{"compound": "Sc6Zn6SnSi2", "space_group": "C2/m", "method": "r2SCAN meta-GGA", "reflectance at 589 nm [%]": 49.46, "refractive index at 589 nm": 3.102, "extinction coefficient at 589 nm": 2.780, "refractive index at 193 nm": 1.264, "extinction coefficient at 193 nm": 2.280}
{"compound": "AlB2-type YB2", "method": "r2SCAN meta-GGA", "reflectance at 589 nm [%]": 33.45, "refractive index at 589 nm": 2.682, "extinction coefficient at 589 nm": 1.601, "refractive index at 193 nm": 2.402, "extinction coefficient at 193 nm": 1.599}
{"compound": "Hf2TiN2", "space_group": "C2/m, no. 12", "method": "r2SCAN meta-GGA", "reflectance at 589 nm [%]": 50.87, "refractive index at 589 nm": 2.911, "extinction coefficient at 589 nm": 2.899, "refractive index at 193 nm": 2.055, "extinction coefficient at 193 nm": 1.503}
{"compound": "Ta6OsRu", "space_group": "P4/mmm, no. 123", "method": "mBEEF", "reflectance at 589 nm [%]": 56.12, "refractive index at 589 nm": 3.442, "extinction coefficient at 589 nm": 3.413, "refractive index at 193 nm": 1.639, "extinction coefficient at 193 nm": 3.153}
{"compound": "BaCoSeSO8", "space_group": "Cm", "method": "r2SCAN meta-GGA", "reflectance at 589 nm [%]": 8.396, "refractive index at 589 nm": 1.816, "extinction coefficient at 589 nm": 0.001, "refractive index at 193 nm": 2.019, "extinction coefficient at 193 nm": 0.452}
{"compound": "Ni3CN", "space_group": "Cmcm, no. 63", "method": "DFT (PBEsol)", "reflectance at 589 nm [%]": 60.89, "refractive index at 589 nm": 3.184, "extinction coefficient at 589 nm": 3.881, "refractive index at 193 nm": 1.678, "extinction coefficient at 193 nm": 1.654}
{"compound": "Hf2TiRu2NiGa2Al", "space_group": "Pm, no. 6", "method": "DFT (PBEsol)", "reflectance at 589 nm [%]": 54.85, "refractive index at 589 nm": 3.719, "extinction coefficient at 589 nm": 3.268, "refractive index at 193 nm": 1.216, "extinction coefficient at 193 nm": 2.191}
{"compound": "VSe", "space_group": "Pnma, no. 62", "method": "DFT (PBEsol)", "reflectance at 589 nm [%]": 49.85, "refractive index at 589 nm": 3.520, "refractive index at 193 nm": 1.712, "extinction coefficient at 193 nm": 2.428}
{"compound": "Au12InSi", "space_group": "R-3, no. 148", "method": "DFT (PBEsol)", "reflectance at 589 nm [%]": 67.44, "refractive index at 589 nm": 1.457, "extinction coefficient at 589 nm": 3.445, "refractive index at 193 nm": 1.718, "extinction coefficient at 193 nm": 1.724}
{"compound": "ordered BiTa0.5Nb0.5O4", "space_group": "P2, no. 3", "method": "HSE06+BSE", "reflectance at 589 nm [%]": 19.88, "refractive index at 589 nm": 2.610}
{"compound": "ordered In1.5Ga0.5B2As3Sb", "space_group": "P1, no. 1", "method": "DFT (PBEsol)", "reflectance at 589 nm [%]": 42.73, "refractive index at 589 nm": 4.372, "extinction coefficient at 589 nm": 1.296, "refractive index at 193 nm": 1.141, "extinction coefficient at 193 nm": 2.559}
{"compound": "ordered WVS2.5Te1.5", "space_group": "Pm, no. 6", "method": "r²SCAN+D3(BJ)", "reflectance at 589 nm [%]": 40.06, "refractive index at 589 nm": 3.815, "extinction coefficient at 589 nm": 1.509, "refractive index at 193 nm": 1.611, "extinction coefficient at 193 nm": 1.949}
{"compound": "CuAlF6", "space_group": "R-3", "system": "neutral Al vacancy, 32-atom cell", "method": "DFT (PBEsol)", "reflectance at 589 nm [%]": 25.46, "refractive index at 589 nm": 1.737, "extinction coefficient at 589 nm": 1.353, "refractive index at 193 nm": 1.098, "extinction coefficient at 193 nm": 0.012}
{"compound": "hexagonal-diamond Ge", "space_group": "P6_3/mmc, no. 194", "system": "substitutional Be, dopant: Be, 2.78%", "method": "DFT (PBEsol)", "reflectance at 589 nm [%]": 47.11, "refractive index at 589 nm": 5.008, "extinction coefficient at 589 nm": 1.333, "refractive index at 193 nm": 0.824, "extinction coefficient at 193 nm": 2.386}
{"compound": "GeS2", "space_group": "P4_2/nmc, no. 137", "system": "Mn-for-Ge substitution, 1 of 8 replaced", "method": "rev-vdW-DF2", "remark": "doubtful", "reflectance at 589 nm [%]": 27.05, "refractive index at 589 nm": 3.012, "extinction coefficient at 589 nm": 0.648, "refractive index at 193 nm": 1.905, "extinction coefficient at 193 nm": 1.729}
{"compound": "WPt3Ag2", "space_group": "P4/mmm, no. 123", "method": "r2SCAN meta-GGA", "reflectance at 589 nm [%]": 58.69, "refractive index at 589 nm": 2.788, "extinction coefficient at 589 nm": 3.556, "refractive index at 193 nm": 1.379, "extinction coefficient at 193 nm": 1.794}
{"compound": "TiNi2Si6", "space_group": "C2/m, no. 12", "method": "r2SCAN meta-GGA", "reflectance at 589 nm [%]": 48.48, "refractive index at 589 nm": 3.818, "extinction coefficient at 589 nm": 2.535, "refractive index at 193 nm": 1.815, "extinction coefficient at 193 nm": 2.682}
{"compound": "ordered Ag2Te0.5Se2.5", "space_group": "I4/m, no. 87", "method": "WC", "reflectance at 589 nm [%]": 63.61, "refractive index at 589 nm": 2.487, "extinction coefficient at 589 nm": 3.895, "refractive index at 193 nm": 1.095, "extinction coefficient at 193 nm": 1.577}
{"compound": "TiMnFeAl", "space_group": "F-43m, no. 216", "method": "DFT (PBEsol)", "remark": "doubtful", "reflectance at 589 nm [%]": 52.60, "refractive index at 193 nm": 1.352}
{"compound": "ZnSe", "space_group": "P4_2/mnm, no. 136", "experimental value": "ZnSe (F-43m): refractive index = 2.4 (mean value)", "method": "DFT (PBEsol)", "remark": "doubtful: the k-mesh, or the interpolation on it, may be too coarse", "reflectance at 589 nm [%]": 23.30, "refractive index at 589 nm": 2.844, "extinction coefficient at 589 nm": 0.235}
{"compound": "FeGe2", "space_group": "P4_2/mnm, no. 136", "system": "neutral Ge vacancy, supercell size: 24 atoms", "method": "DFT (PBEsol)", "remark": "doubtful: the moment doesn't fit the electron count, so bands are partly filled on this k-mesh", "reflectance at 589 nm [%]": 43.70, "refractive index at 589 nm": 4.262, "extinction coefficient at 589 nm": 1.610, "refractive index at 193 nm": 1.020, "extinction coefficient at 193 nm": 2.421}
{"compound": "ordered SrTa0.5Nb0.5O3", "space_group": "Fm-3m, no. 225", "method": "DFT (PBEsol)", "remark": "doubtful: two programs disagree under PBEsol", "reflectance at 589 nm [%]": 5.458, "refractive index at 589 nm": 0.808, "extinction coefficient at 589 nm": 0.387, "extinction coefficient at 193 nm": 1.564}
{"compound": "NiCoAl5", "space_group": "P4/mmm", "method": "DFT (PBEsol)", "reflectance at 589 nm [%]": 56.44, "refractive index at 589 nm": 2.622, "extinction coefficient at 589 nm": 3.310, "refractive index at 193 nm": 0.903, "extinction coefficient at 193 nm": 2.502}
{"compound": "BaSi4O9", "space_group": "P-6c2", "system": "Bi substituting for Si (6-fold site), 1 in 8", "method": "DFT (PBEsol)", "reflectance at 589 nm [%]": 10.45, "refractive index at 589 nm": 1.942, "extinction coefficient at 589 nm": 0.138, "refractive index at 193 nm": 2.141, "extinction coefficient at 193 nm": 0.248}
{"compound": "LaYSc2O8", "space_group": "Cm", "method": "HSE06+BSE", "reflectance at 589 nm [%]": 13.11, "refractive index at 589 nm": 2.135}
{"compound": "Th3P4-type Th3As4", "system": "Sn-for-As substitution, 1 of 16 replaced", "method": "r2SCAN meta-GGA", "reflectance at 589 nm [%]": 42.69, "refractive index at 193 nm": 1.703, "extinction coefficient at 193 nm": 2.611}
{"compound": "Mg4Zr4Pd3AuIn4", "space_group": "P-43m, no. 215", "method": "DFT (PBEsol)", "reflectance at 589 nm [%]": 46.81, "refractive index at 589 nm": 2.873, "extinction coefficient at 589 nm": 2.570, "refractive index at 193 nm": 1.231, "extinction coefficient at 193 nm": 2.503}
{"compound": "Hf4IrAuSi4", "space_group": "P4/m, no. 83", "method": "DFT (PBEsol)", "reflectance at 589 nm [%]": 48.58, "refractive index at 589 nm": 3.697, "extinction coefficient at 589 nm": 2.588, "refractive index at 193 nm": 2.139, "extinction coefficient at 193 nm": 2.565}
{"compound": "AgAu4Sn", "space_group": "C2/m, no. 12", "method": "r2SCAN meta-GGA", "reflectance at 589 nm [%]": 73.92, "refractive index at 589 nm": 1.733, "extinction coefficient at 589 nm": 4.372, "refractive index at 193 nm": 1.379, "extinction coefficient at 193 nm": 1.609}
{"compound": "ordered Ta0.5Nb1.5TiPt", "space_group": "C2, no. 5", "method": "r2SCAN meta-GGA", "reflectance at 589 nm [%]": 67.17, "refractive index at 589 nm": 3.708, "extinction coefficient at 589 nm": 4.798, "refractive index at 193 nm": 1.570, "extinction coefficient at 193 nm": 2.583}
{"compound": "ordered Hf1.5Zr0.5WSi3C6", "space_group": "P31m, no. 157", "method": "r2SCAN meta-GGA", "reflectance at 589 nm [%]": 31.12, "refractive index at 589 nm": 3.091, "extinction coefficient at 589 nm": 1.102, "refractive index at 193 nm": 2.785, "extinction coefficient at 193 nm": 2.123}
{"compound": "ilmenite-type MgGeO3", "space_group": "R-3, no. 148", "experimental value": "MgGeO3 (phase not stated): refractive index = 1.741 (at 589 nm, least principal value)", "method": "DFT (PBEsol)", "reflectance at 589 nm [%]": 10.64, "refractive index at 589 nm": 1.968, "extinction coefficient at 589 nm": 0.000, "refractive index at 193 nm": 2.218, "extinction coefficient at 193 nm": 0.536}